Calculated properties

Within r²SCAN+rVV10, CaB2O4 (calcium metaborate) (C2) is found to have a volumetric mass density of 2.77 g cm⁻³, a decomposition energy ΔEd (compound minus competing phases) of 35 meV per atom and an atomization energy per atom of 6.69 eV per atom. Measurements on CaB2O4 (calciborite, Pccn) find a density of 2.88 g/cm³.
the thorium cobalt silicide ThCo2Si2 (I4/mmm) was studied in r²SCAN, where its volumetric mass density equals 8.62 g cm⁻³, its decomposition energy ΔEd (compound minus competing phases) equals -110 meV per atom, its atomization energy per atom equals 5.69 eV per atom and its total DOS at the Fermi energy equals 0.52 per eV per atom.
Within r²SCAN, the La-Rh compound La2Rh3 (Cmce) is found to have a magnetization M of 0.00 μ_B/atom.
Within r²SCAN, the titanium copper phosphide TiCu2P2 (P-3m1) is found to have a magnetization M of 0.00 μ_B/atom.
SrZnOS (P63mc) was studied in r²SCAN, where its εs equals 10.2.
Within r²SCAN, the Nb-Au-Cd compound Nb5Au2Cd (P4/mmm) is found to have a formation energy per atom of -0.10 eV per atom.
Ba3Zn2As2O2 (R-3m) was studied in r²SCAN, where its atomic volume equals 22.7 A^3/atom.
Within r²SCAN+rVV10, Sb3O4Cl (P2/c) is found to have a volumetric mass density of 5.42 g cm⁻³, a decomposition energy ΔEd (compound minus competing phases) of -5 meV per atom and an atomization energy per atom of 4.06 eV per atom.
Li4Pb2Si3O12 (R-3c) was studied in r²SCAN, where its magnetization M equals 0.00 μ_B/atom.
Ge2SbP3 (Pnma) (temperature: 300, bands: hse06, carriers: holes, doping: 19) was studied in phonons at Γ and the response to a field (r²SCAN), where its relative permittivity εr (static, AMSET input) equals 10.6 and its effective polar optical phonon energy equals 32 meV.
Within HSE, Mg3TeO6 (magnesium orthotellurate) (R-3) is found to have a magnetization M of 0.00 μ_B/atom.
Within HSE, the cobalt aluminum oxide Co3AlO6 (C2/m) is found to have a theoretical minimum direct band gap of 3.90 eV.
Na3SbO4 (P2/c) was studied in r²SCAN, where its average lattice thermal conductivity κL at 300 K without isotope scattering (Boltzmann transport equation, r2SCAN) equals 3.36 W/m·K and its Γ_4ph/Γ_total of heat-carrying phonons at 300 K (r2SCAN, BTE) equals 17 %.
the cesium tin antimonide Cs2SnSb2 (Ibam) was studied in r²SCAN+rVV10, where its theoretical band gap equals 0.83 eV.
the tantalum cobalt boride TaCoB2 (Pnma) was studied in r²SCAN, where its magnetization M equals 0.00 μ_B/atom.
Within r²SCAN, LiNbO3 (lithium niobate) (Pna21) is found to have a formation energy per atom of -2.77 eV per atom. In the lab, LiNbO3 (R3c) shows a formation enthalpy of -1338 kJ/mol.